Calculated properties

compound & symmetry & functional & onset of direct absorption at 1 per μm [eV] & computed onset above band gap [eV] & onset of direct absorption at 10 per μm [eV] & direct absorption at 589 nm [per μm] & efficiency of an ideal solar cell 0.5 μm thick by direct absorption [%] \\
\hline
monoclinic C$_{14}$H$_{2}$F$_{10}$N$_{2}$ & P2$_{1}$/c, #14 & r2SCAN+rVV10 shifted to the HSE06 gap & 3.34 & 0.05 & 3.38 & 0.00 & 2.0 \\
C18H18N2O8 & P-1 & r2SCAN+rVV10 shifted to the HSE06 gap & 4.35 & 0.28 & 4.70 & 0.00 & 0.0 \\